Simulation summary

| crystal | symmetry | case | theory | displacement d_max of the most displaced host atom [angstrom] |
|---|---|---|---|---|
| ZrTiN2 | R-3m | neutral B interstitial, 32-atom cell | DFT-PBEsol | 1.345 |
| Cd2Zn2S3Se | Pm | neutral Se interstitial, 32-atom cell | DFT (r2SCAN) | 1.096 |